Calculated properties

## a-In-Ga-O (cation ratio In:Ga = 1:2), In atom (neighbours O at 2.04, 2.04, 2.07 and 2.17 Å; nearest metal Ga at 3.10 Å; 4.2 Å from the defect) at an O vacancy holding one H (charge 0; as H on metal; the missing O was bonded to 1 In and 2 Ga; nearest metals Ga at 1.8 Å, In at 2.2 Å, Ga at 2.3 Å, Ga at 3.3 Å and Ga at 3.7 Å)
DFT-r2SCAN results
remark: not checked against measurements; a learned potential made the glass; this method's Ga and In couplings were 30 to 70% too small in two measured radicals; the isotropic part lacks core polarization; this form is never the stable one in HSE06
isotropic ¹¹⁵In hyperfine coupling: 66.3 MHz
principal ¹¹⁵In hyperfine value (smallest in size): 65.2 MHz
principal ¹¹⁵In hyperfine value (middle in size): 65.2 MHz
principal ¹¹⁵In hyperfine value (largest in size): 68.6 MHz

## a-In-Zn-O (cation ratio In:Zn = 1:5), In atom (neighbours O at 2.13, 2.15, 2.17 and 2.32 Å; H at 2.22 Å; nearest metal Zn at 2.79 Å; 2.15 Å from the defect) with the most spin in its sphere at an O vacancy holding one H (charge 0; as H on metal; the missing O was bonded to 2 In and 1 Zn; nearest metals Zn at 2.0 Å, In at 2.1 Å, In at 2.6 Å, Zn at 2.8 Å and Zn at 3.0 Å)
LAK on r2SCAN geometries results
remark: not checked against measurements; a learned potential made the glass; it may ionize in a larger cell; the isotropic part lacks core polarization; this form is never the stable one in HSE06
isotropic ¹¹⁵In hyperfine coupling: 2442 MHz
principal ¹¹⁵In hyperfine value (smallest in size): 2364 MHz
principal ¹¹⁵In hyperfine value (middle in size): 2369 MHz
principal ¹¹⁵In hyperfine value (largest in size): 2594 MHz

## amorphous oxide with a metal composition of In:Ga:Zn = 1:1:2, In atom (neighbours O at 2.09, 2.16, 2.16, 2.31 and 2.57 Å; nearest metal Ga at 3.18 Å; 2.05 Å from the defect) with the most spin in its sphere at an O vacancy with one H 3.6 Å away (charge 0; as H on metal; the missing O was bonded to 1 In, 1 Ga and 2 Zn; the metals nearest to the vacant site are In at 2.0 Å, In at 2.0 Å, Zn at 2.1 Å, Ga at 2.6 Å and Zn at 3.3 Å)
HSE06 on r2SCAN geometries results
remark: not checked against measurements; a learned potential made the glass; it may ionize in a larger cell; this method's Ga and In couplings were 30 to 70% too small in two measured radicals; the isotropic part lacks core polarization; this form is never the stable one in HSE06
isotropic ¹¹⁵In hyperfine coupling: 2199 MHz
principal ¹¹⁵In hyperfine value (smallest in size): 2145 MHz
principal ¹¹⁵In hyperfine value (middle in size): 2149 MHz
principal ¹¹⁵In hyperfine value (largest in size): 2304 MHz

## amorphous oxide with a metal composition of In:Ga:Zn = 1:3:6, In atom (neighbours O at 2.09, 2.10, 2.12, 2.17 and 2.24 Å; nearest metal Zn at 3.07 Å; 3.22 Å from the defect) at an O vacancy with one H 2.8 Å away (charge 0; as H on metal; the missing O was bonded to 2 In, 1 Ga and 1 Zn; the metals nearest to the vacant site are In at 1.2 Å, Zn at 1.9 Å, Ga at 2.5 Å, In at 3.2 Å and Zn at 3.4 Å)
HSE06 on r2SCAN geometries results
remark: not checked against measurements; a learned potential made the glass; it may ionize in a larger cell; this method's Ga and In couplings were 30 to 70% too small in two measured radicals; the isotropic part lacks core polarization; this form is never the stable one in HSE06
isotropic ¹¹⁵In hyperfine coupling: 52.3 MHz
principal ¹¹⁵In hyperfine value (smallest in size): 51.5 MHz
principal ¹¹⁵In hyperfine value (middle in size): 51.9 MHz
principal ¹¹⁵In hyperfine value (largest in size): 53.5 MHz

## a-In-Zn-O (cation ratio In:Zn = 1:1), In atom (neighbours O at 2.12, 2.43 and 2.45 Å; H at 1.76 Å; nearest metal Zn at 3.09 Å; 1.69 Å from the defect) with the most spin in its sphere at an O vacancy with one H 2.7 Å away (charge 0; as H on metal; the missing O was bonded to 2 In and 1 Zn; the metals nearest to the vacant site are In at 1.7 Å, Zn at 2.1 Å, In at 2.2 Å, In at 3.1 Å and Zn at 3.7 Å)
HSE06 on r2SCAN geometries results
remark: not checked against measurements; a learned potential made the glass; this method's Ga and In couplings were 30 to 70% too small in two measured radicals; the isotropic part lacks core polarization; this form is never the stable one in HSE06
isotropic ¹¹⁵In hyperfine coupling: 2324 MHz
principal ¹¹⁵In hyperfine value (smallest in size): 2187 MHz
principal ¹¹⁵In hyperfine value (middle in size): 2193 MHz
principal ¹¹⁵In hyperfine value (largest in size): 2592 MHz

## amorphous In-Ga-Zn oxide (In:Ga:Zn = 4:2:3), In atom (neighbours O at 2.09, 2.10 and 2.13 Å; nearest metal Ga at 3.29 Å; 1.86 Å from the defect) with the most spin in its sphere at an O vacancy holding one H (charge 0; as H on metal; the missing O was bonded to 3 In and 1 Zn; nearest metals In at 1.9 Å, In at 2.4 Å, Zn at 2.5 Å, In at 2.6 Å and Zn at 3.6 Å)
LAK on r2SCAN geometries results
remark: not checked against measurements; a learned potential made the glass; it may ionize in a larger cell; the isotropic part lacks core polarization; this form is never the stable one in HSE06
isotropic ¹¹⁵In hyperfine coupling: 7033 MHz
principal ¹¹⁵In hyperfine value (smallest in size): 6930 MHz
principal ¹¹⁵In hyperfine value (middle in size): 6932 MHz
principal ¹¹⁵In hyperfine value (largest in size): 7237 MHz

## glassy InGaZnO$_{4}$, In atom (neighbours O at 2.07, 2.10, 2.17, 2.17 and 2.18 Å; nearest metal Ga at 3.02 Å; 4.96 Å from the defect) at an O vacancy holding one H (charge 0; as H on metal; the missing O was bonded to 3 In and 1 Zn; nearest metals Zn at 1.8 Å, In at 2.2 Å, In at 2.4 Å, In at 2.4 Å and Ga at 3.7 Å)
LAK on r2SCAN geometries results
remark: not checked against measurements; a learned potential made the glass; it may ionize in a larger cell; the isotropic part lacks core polarization; this form is never the stable one in HSE06
isotropic ¹¹⁵In hyperfine coupling: 87.0 MHz
principal ¹¹⁵In hyperfine value (smallest in size): 83.0 MHz
principal ¹¹⁵In hyperfine value (middle in size): 83.0 MHz
principal ¹¹⁵In hyperfine value (largest in size): 94.0 MHz

## amorphous oxide with a metal composition of In:Ga:Zn = 5:1:6, In atom (neighbours O at 2.06, 2.08, 2.11 and 2.26 Å; nearest metal In at 2.97 Å; 1.98 Å from the defect) at an O vacancy holding one H (charge 0; as H on metal; the missing O was bonded to 2 In and 2 Zn; nearest metals Zn at 1.9 Å, In at 2.0 Å, In at 2.0 Å, Zn at 2.3 Å and Zn at 3.1 Å)
DFT-r2SCAN results
remark: not checked against measurements; a learned potential made the glass; it may ionize in a larger cell; this method's Ga and In couplings were 30 to 70% too small in two measured radicals; the isotropic part lacks core polarization; this form is never the stable one in HSE06
isotropic ¹¹⁵In hyperfine coupling: 301 MHz
principal ¹¹⁵In hyperfine value (smallest in size): 286 MHz
principal ¹¹⁵In hyperfine value (middle in size): 287 MHz
principal ¹¹⁵In hyperfine value (largest in size): 330 MHz

## amorphous oxide with a metal composition of In:Ga:Zn = 4:1:1, In atom (neighbours O at 2.12, 2.13, 2.14, 2.14 and 2.15 Å; H at 2.07 Å; nearest metal Zn at 2.92 Å; 2.07 Å from the defect) at an O vacancy holding one H (charge 0; as H on metal; the missing O was bonded to 3 In; nearest metals Ga at 2.0 Å, In at 2.3 Å, In at 2.3 Å, In at 2.6 Å and In at 3.7 Å)
LAK on r2SCAN geometries results
remark: not checked against measurements; a learned potential made the glass; the structure isn't a minimum in HSE06; it may ionize in a larger cell; the isotropic part lacks core polarization; this form is never the stable one in HSE06
isotropic ¹¹⁵In hyperfine coupling: 117 MHz
principal ¹¹⁵In hyperfine value (smallest in size): 102 MHz
principal ¹¹⁵In hyperfine value (middle in size): 104 MHz
principal ¹¹⁵In hyperfine value (largest in size): 145 MHz

## amorphous In-Ga-Zn oxide (In:Ga:Zn = 1:4:1), In atom (neighbours O at 2.06, 2.12 and 2.28 Å; nearest metal Ga at 2.80 Å; 1.72 Å from the defect) at an O vacancy with one H 3.0 Å away (charge 0; as a hydroxyl; the missing O was bonded to 1 In and 2 Ga; the metals nearest to the vacant site are Ga at 1.4 Å, In at 1.7 Å, Ga at 1.7 Å, Ga at 3.3 Å and Ga at 3.4 Å)
DFT-r2SCAN results
remark: not checked against measurements; a learned potential made the glass; it may ionize in a larger cell; this method's Ga and In couplings were 30 to 70% too small in two measured radicals; the isotropic part lacks core polarization
isotropic ¹¹⁵In hyperfine coupling: 3808 MHz
principal ¹¹⁵In hyperfine value (smallest in size): 3766 MHz
principal ¹¹⁵In hyperfine value (middle in size): 3772 MHz
principal ¹¹⁵In hyperfine value (largest in size): 3885 MHz

## amorphous oxide with a metal composition of In:Ga:Zn = 1:1:4, In atom (neighbours O at 2.03, 2.15, 2.19 and 2.26 Å; H at 1.78 Å; nearest metal Zn at 3.00 Å; 1.78 Å from the defect) at an O vacancy with one H 2.5 Å away (charge 0; as H on metal; the missing O was bonded to 1 In, 1 Ga and 2 Zn; the metals nearest to the vacant site are Ga at 1.8 Å, Zn at 2.1 Å, In at 2.4 Å, Zn at 2.5 Å and Ga at 3.3 Å)
DFT-r2SCAN results
remark: not checked against measurements; a learned potential made the glass; this method's Ga and In couplings were 30 to 70% too small in two measured radicals; the isotropic part lacks core polarization; this form is never the stable one in HSE06
isotropic ¹¹⁵In hyperfine coupling: -55.7 MHz
principal ¹¹⁵In hyperfine value (smallest in size): -48.8 MHz
principal ¹¹⁵In hyperfine value (middle in size): -58.0 MHz
principal ¹¹⁵In hyperfine value (largest in size): -60.4 MHz